Relaxed structures from a DFT study of these cases:
- an O vacancy with added Cl near the interface of amorphous HfO2 on amorphous Al2O3
- an O vacancy near the interface of amorphous HfO2 on amorphous Al2O3

They can include metastable forms and reference structures, such as a clean host or a free molecule. Learned potentials proposed many of the starting structures, and made any amorphous part.

A periodic cell (Al52ClHf40O157, charge +3), relaxed in r2SCAN:
250
Lattice="11 0 0 0 11 0 0 0 23.3476" pbc="T T T"
Al 7.804 5.743 -0.001
Al 3.311 7.168 0.035
O 0.76 4.513 0.148
Hf 0.07 6.553 0.245
Hf 1.2 9.487 0.34
Hf 4.695 2.299 0.438
O 9.679 3.094 0.517
O 3.777 5.455 0.53
O 2.439 0.155 0.569
O 7.111 7.248 0.665
Hf 8.178 1.85 0.814
Hf 4.515 9.999 0.996
O 10.067 8.232 1.149
Hf 8.078 8.941 1.078
O 1.758 7.601 1.2
O 4.42 7.838 1.347
O 8.592 10.982 1.477
O 7.505 4.971 1.596
O 0.973 1.915 1.677
Hf 5.4 5.827 1.809
O 6.323 9.819 1.799
O 5.091 3.756 1.947
O 4.436 1.144 2.02
O 10.212 5.652 2.032
Hf 0.064 3.744 2.113
O 0.917 9.837 2.374
Hf 2.345 0.697 2.742
O 7.106 1.776 2.659
O 3.486 9.927 2.746
O 1.7 4.388 2.919
Hf 2.929 7.997 3.113
Hf 10.704 8.283 3.124
O 8.457 9.024 3.163
Hf 8.468 5.271 3.331
O 3.963 6.287 3.336
Hf 7.381 10.872 3.347
O 9.552 3.479 3.53
O 6.613 6.453 3.501
Hf 5.285 2.597 3.634
O 1.223 7.122 3.696
O 3.462 1.814 4.113
O 9.451 6.97 4.188
O 7.079 3.974 4.344
O 1.255 0.812 4.433
O 8.956 0.521 4.484
O 4.495 4.217 4.533
Hf 2.588 5.119 4.463
Hf 7.49 7.946 4.725
O 6.345 9.727 4.722
Hf 8.385 2.48 4.999
O 10.816 9.107 4.979
O 3.215 8.326 5.111
O 6.44 1.556 5.164
Hf 10.755 0.07 5.45
O 1.859 3.493 5.466
Hf 5.78 5.537 5.481
O 7.803 6.031 5.691
O 5.771 7.541 5.875
O 4.152 0.223 6.045
Hf 2.605 1.6 6.036
O 1.422 6.051 6.005
Hf 4.664 9.267 6.034
O 10.301 2.035 6.136
O 10.123 5.133 6.136
Hf 10.555 7.214 6.091
O 8.58 8.629 6.224
O 3.909 5.595 6.59
O 1.386 0.036 6.847
O 4.293 2.787 6.772
O 8.182 3.175 6.871
Hf 0.738 4.188 6.956
Hf 5.626 1.25 7.165
O 0.954 8.174 7.343
O 6.333 4.978 7.412
Hf 8.444 5.114 7.412
O 9.882 10.624 7.42
O 7.694 0.831 7.531
Hf 2.672 6.956 7.498
Hf 7.901 9.838 7.597
O 5.857 10.13 7.679
O 1.722 2.535 7.82
O 9.569 6.971 7.859
O 3.701 8.704 7.905
Hf 9.436 1.757 8.002
Hf 4.678 4.188 8.194
O 10.209 3.759 8.333
Hf 0.633 9.914 8.342
O 1.589 5.405 8.412
O 3.827 0.866 8.58
O 5.843 2.546 8.808
O 4.021 6.014 9.218
O 0.015 0.867 9.355
O 8.375 9.267 9.404
Hf 4.256 10.083 9.445
O 8.492 5.423 9.496
Hf 2.118 1.659 9.598
O 2.071 10.373 9.717
O 3.505 3.483 9.844
O 8.9 2.227 9.922
Hf 9.414 7.352 9.866
O 0.005 8.644 9.929
O 5.741 8.557 10.031
Hf 9.782 4.054 10.252
Hf 2.304 5.215 10.276
O 5.85 0.133 10.386
O 2.258 7.271 10.382
O 0.984 3.666 10.458
Hf 5.286 2.111 10.738
Cl 6.211 4.528 10.781
Hf 4.423 7.328 10.852
O 10.552 5.971 10.95
O 3.536 1.217 11.127
Hf 7.19 9.691 11.064
Hf 10.132 0.943 11.273
O 3.614 9.145 11.263
Hf 1.482 8.971 11.399
O 8.226 7.786 11.453
O 1.159 1.445 11.678
O 8.246 0.309 11.768
O 10.109 2.948 12.004
O 3.41 5.744 12.127
O 10.878 10.151 12.077
Al 0.88 3.191 12.205
O 5.745 6.753 12.336
O 6.508 2.018 12.426
Al 2.694 1.119 12.7
Al 10.716 6.164 12.705
O 4.64 3.214 12.821
Al 5.104 5.074 12.825
O 1.009 7.436 12.86
O 0.826 4.804 13.039
Al 7.331 7.338 12.951
O 6.868 9.168 13.006
O 2.047 10.392 13.222
Al 8.055 1.385 13.3
O 9.004 5.995 13.328
O 2.243 2.833 13.382
O 4.195 0.605 13.592
O 9.824 0.877 13.6
Al 2.526 6.639 13.563
Al 0.261 10.709 13.835
Al 5.437 1.805 13.94
O 6.558 4.589 13.924
O 3.491 8.111 13.952
O 8.601 2.878 14.216
Al 8.274 4.593 14.209
Al 3.568 9.988 14.242
O 6.874 0.638 14.445
O 4.473 5.692 14.471
Al 6.761 9.884 14.628
Al 1.549 4.103 14.703
O 6.797 7.266 14.747
O 0.849 1.236 14.871
Al 10.191 2.187 14.888
Al 4.898 7.487 14.944
O 2.006 5.837 15.075
O 5.136 9.451 15.224
O 10.745 9.703 15.193
O 10.82 3.881 15.29
Al 5.459 4.505 15.335
O 5.233 2.733 15.518
O 8.122 9.305 15.629
O 3.083 10.819 15.763
O 8.426 5.19 15.889
Al 2.196 1.349 16.031
O 2.393 3.195 15.992
Al 8.147 7.476 15.957
O 9.929 7.143 16.129
O 9.617 1.275 16.289
Al 10.245 5.241 16.449
Al 9.284 10.471 16.384
Al 0.045 8.5 16.475
O 4.263 7.245 16.601
Al 2.341 6.295 16.81
O 5.891 4.936 16.992
Al 4.298 10.29 17.022
O 1.615 7.953 17.123
Al 5.553 2.294 17.254
O 0.74 5.555 17.333
O 7.264 2.875 17.445
Al 7.659 4.698 17.436
O 5.388 0.61 17.544
O 7.332 7.192 17.509
Al 8.564 1.709 17.614
O 10.336 9.718 17.62
O 8.031 0.043 17.65
O 2.554 1.536 17.731
Al 2.581 3.37 17.785
Al 5.553 7.56 17.781
O 3.203 5.152 17.904
O 9.615 4.432 17.979
O 5.464 9.265 17.959
O 2.927 10.074 18.202
O 4.436 3.138 18.441
Al 4.897 4.953 18.52
Al 6.712 10.378 18.611
Al 2.086 8.661 18.692
O 1.183 3.522 18.915
Al 0.221 5.029 19.012
O 9.193 2.095 19.182
O 7.665 5.188 19.154
O 5.29 6.578 19.186
Al 10.675 10.389 19.237
Al 2.678 0.512 19.259
Al 7.965 7.083 19.296
O 0.847 0.652 19.515
O 9.674 7.047 19.538
O 7.546 8.965 19.467
Al 8.856 3.881 19.653
O 0.675 9.018 19.687
O 3.054 7.932 19.941
O 1.101 6.287 19.953
O 6.686 0.482 20.112
Al 0.98 2.307 20.195
O 2.739 2.001 20.293
O 5.363 4.446 20.299
Al 3.97 3.212 20.427
O 9.447 10.79 20.406
Al 8.27 1.292 20.546
Al 0.001 7.596 20.481
O 3.775 10.662 20.534
O 10.325 4.277 20.557
Al 2.681 6.33 20.786
O 7.863 3.07 20.897
Al 5.724 6.128 21.004
O 7.228 7.075 21.003
O 2.975 4.549 21.12
Al 7.23 8.822 21.192
Al 3.971 8.903 21.152
Al 5.277 0.331 21.277
O 5.065 2.269 21.462
O 5.64 9.42 21.575
Al 6.398 3.515 21.667
O 4.315 6.99 21.728
O 0.472 2.413 21.908
O 0.106 8.118 22.192
Al 9.559 10.648 22.152
O 8.491 1.03 22.325
Al 10.396 3.881 22.353
O 6.417 5.136 22.422
O 1.941 6.356 22.439
O 8.393 9.33 22.439
O 9.46 5.56 22.725
O 3.109 8.977 22.792
Al 2.515 4.569 22.908
O 0.104 10.971 22.9
O 5.167 0.409 23.057
O 2.821 2.8 23.235
Al 1.345 1.539 23.28
O 6.632 2.747 23.32

A periodic cell (Al52ClHf40O157, net moment 1 μB), relaxed in r2SCAN:
250
Lattice="11 0 0 0 11 0 0 0 23.3476" pbc="T T T"
O 0.782 4.55 0.124
Hf 0.046 6.578 0.262
Hf 1.223 9.573 0.345
O 2.456 0.216 0.45
Hf 4.74 2.291 0.458
O 9.698 3.095 0.525
O 3.866 5.461 0.531
O 6.978 7.245 0.631
Hf 8.189 1.838 0.801
Hf 4.522 10.034 1.032
Hf 7.99 8.945 1.139
O 9.832 8.074 1.17
O 1.422 7.718 1.433
O 4.396 7.827 1.4
O 8.534 10.943 1.393
O 1.021 1.963 1.627
O 7.537 5.002 1.588
Hf 5.477 5.815 1.864
O 4.409 1.076 1.976
O 5.124 3.729 1.954
O 10.277 5.623 2.027
O 6.235 9.802 2.022
Hf 0.121 3.764 2.137
O 0.676 10.041 2.24
O 7.063 1.738 2.549
O 3.253 9.898 2.587
Hf 2.352 0.762 2.711
O 1.735 4.397 3.005
Hf 10.831 8.261 2.996
Hf 3.006 7.948 3.185
O 8.454 9.079 3.182
Hf 8.533 5.272 3.348
O 4.043 6.254 3.393
O 9.599 3.457 3.486
O 6.689 6.506 3.473
Hf 7.392 10.917 3.48
Hf 5.369 2.61 3.678
O 1.321 7.113 3.921
O 3.543 1.798 4.089
O 9.566 6.986 4.077
O 9.098 0.549 4.344
O 7.134 3.937 4.289
O 1.337 0.856 4.409
O 4.567 4.214 4.584
Hf 2.664 5.085 4.583
Hf 7.697 7.94 4.751
O 10.932 9.103 4.852
O 6.585 1.465 5.003
Hf 8.499 2.461 4.993
O 3.465 8.525 4.984
O 6.799 9.809 5.193
Hf 10.853 0.037 5.39
Hf 5.861 5.58 5.439
O 1.983 3.461 5.542
O 7.948 5.959 5.516
O 5.965 7.575 5.884
O 4.308 0.17 6.042
Hf 2.729 1.523 6.048
O 10.322 5.025 5.958
Hf 10.822 7.155 5.962
O 10.362 1.967 6.087
O 1.585 5.987 6.201
O 8.875 8.404 6.26
Hf 4.784 9.223 6.251
O 4.075 5.729 6.634
O 4.404 2.697 6.725
O 8.299 3.15 6.832
O 1.479 10.94 6.762
Hf 0.888 4.129 7.094
O 6.47 4.896 7.231
Hf 8.634 5.093 7.241
Hf 5.691 1.217 7.327
O 1.138 8.2 7.311
Hf 7.947 9.801 7.34
O 9.949 10.57 7.327
O 7.777 0.813 7.39
O 1.744 2.367 7.778
O 10.007 6.74 7.775
Hf 2.689 6.917 7.814
O 5.938 10.148 7.826
Hf 9.525 1.684 7.977
O 3.858 8.627 8.012
Hf 4.771 4.202 8.061
Hf 0.687 9.93 8.316
O 10.255 3.776 8.364
O 2.184 5.003 8.439
O 3.91 0.798 8.558
O 6.007 2.621 8.842
O 8.271 8.963 9.079
O 8.381 5.553 9.213
O 0.092 0.875 9.281
O 4.607 5.73 9.501
Hf 2.172 1.663 9.64
O 3.713 3.21 9.582
Hf 4.353 10.153 9.62
Hf 9.411 7.303 9.684
O 2.099 10.376 9.724
O 8.87 2.135 9.813
O 2.51 7.042 9.944
O 0.075 8.585 9.862
O 5.804 8.666 10.131
Hf 9.442 4.049 10.225
O 5.924 0.209 10.434
O 1.376 3.578 10.519
Hf 2.877 4.888 10.483
Hf 5.342 2.261 10.813
Hf 4.534 7.348 10.792
O 10.34 5.853 10.899
Hf 7.426 9.789 10.932
Hf 10.065 0.885 11.2
O 3.602 1.212 11.197
Cl 7.267 4.172 11.303
O 3.522 9.058 11.293
O 8.36 7.844 11.372
Hf 1.403 9.006 11.365
O 1.133 1.384 11.667
O 10.123 2.98 11.843
O 4.439 3.943 11.812
O 8.179 0.436 11.852
O 10.857 10.114 12.08
Al 0.854 3.183 12.157
O 3.348 6.115 12.218
O 5.87 6.667 12.219
Al 10.611 6.132 12.603
Al 2.636 1.16 12.723
O 6.253 2.007 12.71
O 0.897 7.444 12.733
Al 7.417 7.372 12.833
Al 5.032 5.224 12.867
O 6.987 9.173 12.926
O 0.727 4.817 13.037
Al 7.955 1.42 13.312
O 8.9 6.069 13.342
O 2.002 10.408 13.256
O 2.143 2.855 13.389
O 9.819 0.919 13.581
Al 2.366 6.758 13.576
O 4.077 0.65 13.734
Al 0.222 10.738 13.838
O 6.403 4.543 13.973
Al 8.14 4.602 14.138
O 3.347 8.158 14.104
Al 5.496 1.524 14.201
O 8.568 2.909 14.196
Al 3.473 9.999 14.302
O 4.41 5.722 14.531
O 6.945 0.511 14.585
Al 1.497 4.09 14.647
Al 6.794 9.727 14.59
O 6.724 7.326 14.704
Al 10.168 2.177 14.877
O 0.793 1.192 14.959
Al 4.822 7.522 14.986
O 1.911 5.863 15.073
O 5.119 9.456 15.193
O 10.69 9.68 15.172
O 10.79 3.865 15.316
Al 5.348 4.476 15.371
O 5.165 2.686 15.568
O 8.117 9.218 15.674
O 8.343 5.219 15.846
Al 8.116 7.379 15.909
O 3.029 10.787 15.852
Al 2.151 1.35 16.048
O 2.356 3.218 15.997
O 9.91 7.11 16.126
O 9.533 1.271 16.262
Al 10.205 5.219 16.43
Al 9.238 10.459 16.355
Al 10.992 8.498 16.463
O 4.239 7.272 16.65
Al 2.251 6.292 16.809
O 5.822 4.907 17.013
O 1.569 7.964 17.141
Al 4.262 10.287 17.077
Al 5.495 2.303 17.323
Al 7.611 4.723 17.432
O 0.666 5.577 17.375
O 7.211 2.874 17.479
O 7.317 7.126 17.499
O 7.992 0.029 17.647
O 5.328 0.62 17.587
Al 8.513 1.698 17.596
O 10.308 9.733 17.611
O 2.484 1.556 17.759
Al 2.499 3.392 17.79
Al 5.556 7.552 17.79
O 9.526 4.415 17.94
O 3.142 5.171 17.903
O 5.457 9.26 17.972
O 2.907 10.078 18.275
O 4.358 3.15 18.469
Al 4.827 4.96 18.532
Al 6.725 10.333 18.627
Al 2.046 8.664 18.709
O 1.113 3.572 18.931
Al 0.122 5.097 19.053
O 9.196 2.054 19.156
O 7.609 5.175 19.171
O 5.261 6.577 19.191
Al 10.636 10.394 19.23
Al 2.634 0.537 19.293
Al 7.992 7.042 19.286
O 7.572 8.918 19.447
O 0.801 0.658 19.541
O 9.716 6.923 19.498
Al 8.799 3.846 19.615
O 0.62 9.008 19.685
O 3.002 7.95 19.988
O 6.676 0.446 20.108
O 1.072 6.271 20.062
Al 0.912 2.337 20.184
O 2.673 2.03 20.317
O 5.301 4.439 20.303
O 9.409 10.745 20.413
Al 8.263 1.259 20.523
Al 3.909 3.228 20.469
Al 10.959 7.596 20.501
O 10.246 4.243 20.558
O 3.737 10.697 20.59
O 7.777 3.01 20.802
Al 2.659 6.358 20.849
Al 5.766 6.105 20.963
O 7.264 7.06 21.001
Al 3.953 8.941 21.15
O 2.939 4.587 21.171
Al 7.23 8.804 21.174
Al 5.279 0.327 21.285
O 5.026 2.255 21.466
O 5.632 9.409 21.51
Al 6.376 3.493 21.643
O 4.37 6.989 21.697
O 0.471 2.448 21.91
O 0.061 8.132 22.205
Al 9.517 10.62 22.175
O 8.506 1.05 22.293
Al 10.384 3.9 22.372
O 6.453 5.113 22.366
O 8.331 9.323 22.462
O 2.019 6.463 22.563
O 9.447 5.564 22.727
O 3.163 8.95 22.839
O 0.092 10.965 22.842
Al 2.547 4.608 22.963
O 5.271 0.382 23.069
Al 1.385 1.597 23.238
O 2.872 2.845 23.248
O 6.653 2.748 23.283
Al 7.786 5.776 23.329
Al 3.527 7.159 23.32

A periodic cell (Al52ClHf40O157, net moment 1 μB), relaxed in r2SCAN:
250
Lattice="11 0 0 0 11 0 0 0 23.3476" pbc="T T T"
Al 7.773 5.723 0.022
Al 3.297 7.159 0.02
O 0.744 4.53 0.144
Hf 0.036 6.579 0.189
Hf 1.272 9.455 0.443
Hf 4.693 2.307 0.451
O 9.679 3.103 0.542
O 3.753 5.458 0.519
O 7.109 7.256 0.628
O 2.468 0.181 0.654
Hf 8.185 1.857 0.827
Hf 4.398 9.994 1.032
O 10.091 8.295 1.112
Hf 8.04 8.956 1.068
O 1.677 7.48 1.232
O 4.386 7.852 1.33
O 8.597 10.995 1.456
O 7.498 4.986 1.623
O 0.974 1.953 1.709
O 6.307 9.839 1.758
O 5.087 3.797 1.945
Hf 5.327 5.857 1.875
O 4.478 1.239 2.064
Hf 0.072 3.792 2.128
O 10.229 5.744 2.052
O 1.042 9.688 2.5
O 7.13 1.811 2.666
Hf 2.432 0.764 2.803
O 3.619 10.07 2.917
O 1.682 4.401 2.992
Hf 2.845 8.151 3.032
Hf 10.697 8.145 3.083
O 8.455 9.022 3.125
O 3.878 6.37 3.303
Hf 7.346 10.88 3.317
Hf 8.437 5.294 3.367
O 9.55 3.513 3.516
O 6.58 6.498 3.493
Hf 5.308 2.684 3.67
O 1.218 7.06 3.859
O 3.48 1.914 4.143
O 9.454 6.984 4.21
O 7.08 3.981 4.333
O 8.965 0.49 4.428
O 1.288 0.835 4.437
O 4.498 4.334 4.533
Hf 2.574 5.235 4.493
Hf 7.518 8.003 4.723
O 6.317 9.756 4.663
O 10.824 9.067 4.945
Hf 8.41 2.451 4.968
O 3.236 8.466 5.014
O 6.456 1.584 5.165
Hf 10.773 0.032 5.403
Hf 5.791 5.616 5.486
O 1.929 3.574 5.553
O 7.842 6.052 5.593
O 5.827 7.604 5.89
Hf 2.626 1.617 6.05
O 10.318 1.976 6.046
Hf 10.822 7.208 6.03
Hf 4.656 9.294 6.009
O 4.179 0.259 6.07
O 10.301 5.156 6.104
O 1.575 6.087 6.213
O 8.503 8.752 6.217
O 4.048 5.741 6.719
O 4.315 2.777 6.753
O 8.326 3.226 6.808
O 1.426 10.986 6.795
Hf 0.892 4.223 7.116
Hf 5.656 1.289 7.213
O 6.447 4.914 7.288
Hf 8.562 5.18 7.27
O 1.1 8.217 7.385
O 9.937 10.646 7.396
O 7.768 0.91 7.465
Hf 7.924 9.926 7.612
O 9.73 7.069 7.745
O 5.906 10.206 7.702
O 1.658 2.424 7.814
Hf 2.713 6.984 7.807
Hf 9.543 1.794 7.943
O 3.825 8.714 7.943
Hf 4.756 4.227 8.095
Hf 0.678 9.967 8.33
O 10.247 3.83 8.392
O 2.075 5.126 8.507
O 3.877 0.861 8.601
O 5.973 2.628 8.843
O 8.427 5.609 9.266
O 0.059 0.86 9.354
O 8.443 9.329 9.412
O 4.557 5.775 9.526
Hf 4.311 10.129 9.481
O 3.658 3.266 9.583
Hf 2.174 1.694 9.654
O 2.104 10.399 9.735
Hf 9.414 7.385 9.776
O 8.934 2.149 9.852
O 0.091 8.594 9.903
O 2.518 7.149 9.996
O 5.808 8.629 10.046
Hf 9.471 4.098 10.248
O 5.856 0.169 10.447
O 1.339 3.616 10.543
Hf 2.837 4.938 10.494
Hf 5.31 2.263 10.792
Hf 4.518 7.373 10.828
O 10.356 5.918 10.929
Hf 7.24 9.754 11.065
Hf 10.136 0.997 11.242
O 3.566 1.307 11.234
Cl 7.278 4.166 11.291
O 3.578 9.124 11.287
O 8.286 7.832 11.427
Hf 1.456 9.022 11.368
O 1.132 1.434 11.728
O 8.244 0.373 11.755
O 4.449 3.95 11.804
O 10.144 3.015 11.9
O 10.881 10.159 12.042
Al 0.883 3.24 12.201
O 3.333 6.119 12.235
O 5.852 6.661 12.241
Al 10.618 6.169 12.645
O 6.283 1.957 12.667
Al 2.646 1.192 12.763
O 0.898 7.482 12.767
Al 5.019 5.214 12.876
Al 7.389 7.321 12.9
O 6.881 9.141 12.99
O 0.747 4.864 13.055
O 2.014 10.408 13.246
Al 7.967 1.378 13.269
O 2.171 2.898 13.417
O 8.897 6.056 13.358
O 9.808 0.906 13.563
Al 2.358 6.763 13.596
O 4.099 0.643 13.731
Al 0.229 10.724 13.825
O 6.406 4.53 13.964
Al 8.143 4.573 14.144
O 3.37 8.157 14.1
Al 5.519 1.525 14.182
O 8.553 2.875 14.18
Al 3.476 9.999 14.303
O 4.416 5.711 14.543
O 6.961 0.49 14.557
Al 1.504 4.1 14.683
O 6.721 7.299 14.733
Al 6.772 9.722 14.657
O 0.793 1.19 14.929
Al 10.157 2.165 14.872
Al 4.815 7.501 15.014
O 1.929 5.863 15.087
O 10.688 9.667 15.155
O 10.777 3.855 15.286
O 5.106 9.456 15.253
Al 5.361 4.468 15.376
O 5.175 2.679 15.546
O 8.123 9.2 15.68
O 8.34 5.196 15.848
O 3.02 10.787 15.836
Al 8.114 7.359 15.94
O 2.343 3.205 16.015
Al 2.139 1.338 16.054
O 9.909 7.092 16.122
O 9.535 1.258 16.261
Al 10.196 5.195 16.426
Al 9.24 10.447 16.364
Al 10.993 8.483 16.455
O 4.241 7.262 16.673
Al 2.251 6.266 16.831
O 5.833 4.889 17.016
O 1.563 7.936 17.12
Al 4.275 10.269 17.06
Al 5.495 2.288 17.308
O 0.673 5.519 17.343
Al 7.621 4.677 17.436
O 7.211 2.846 17.455
O 7.308 7.124 17.514
O 7.995 0.01 17.647
O 5.331 0.609 17.552
Al 8.515 1.681 17.607
O 10.319 9.725 17.601
O 2.503 1.537 17.754
Al 2.509 3.369 17.807
Al 5.551 7.551 17.82
O 9.53 4.37 17.926
O 3.156 5.148 17.912
O 5.47 9.259 17.996
O 2.904 10.058 18.231
O 4.377 3.134 18.469
Al 4.85 4.946 18.546
Al 2.063 8.639 18.682
Al 6.75 10.311 18.66
O 1.117 3.526 18.936
Al 0.134 5.05 19.029
O 9.172 2.049 19.169
O 7.617 5.141 19.162
O 5.272 6.56 19.207
Al 10.662 10.377 19.23
Al 2.657 0.503 19.28
Al 7.984 7.011 19.298
O 9.714 6.88 19.447
O 0.828 0.637 19.535
O 7.607 8.906 19.463
Al 8.81 3.836 19.636
O 0.637 8.982 19.652
O 1.111 6.262 19.933
O 3.045 7.914 19.919
O 6.701 0.433 20.132
Al 0.951 2.303 20.213
O 2.705 1.994 20.309
O 5.326 4.43 20.309
Al 3.941 3.195 20.447
Al 10.974 7.548 20.428
O 9.465 10.765 20.43
O 3.765 10.656 20.534
Al 8.283 1.251 20.565
O 10.266 4.25 20.553
Al 2.678 6.32 20.779
O 7.823 3.017 20.869
Al 5.732 6.105 21.011
O 7.248 7.043 21.003
O 2.947 4.536 21.122
Al 3.963 8.89 21.13
Al 7.246 8.792 21.187
Al 5.264 0.303 21.293
O 5.059 2.241 21.439
O 5.643 9.394 21.516
Al 6.381 3.486 21.658
O 4.314 6.969 21.714
O 0.456 2.419 21.927
O 0.001 8.058 22.117
Al 9.615 10.633 22.189
O 8.558 1.04 22.333
Al 10.37 3.876 22.367
O 6.418 5.103 22.407
O 1.929 6.368 22.415
O 8.386 9.35 22.43
O 9.419 5.516 22.733
O 3.067 8.942 22.725
Al 2.494 4.571 22.91
O 0.169 10.974 22.942
O 5.096 0.394 23.06
O 2.814 2.805 23.24
Al 1.324 1.526 23.322
O 6.63 2.717 23.305
